HISS gives V5W3 [Cmmm] a bulk modulus K of 256 GPa.